Simulation summary

r2SCAN and r2SCAN+rVV10 run on Mg2TeS (I-42d) finished: static k value = 7.1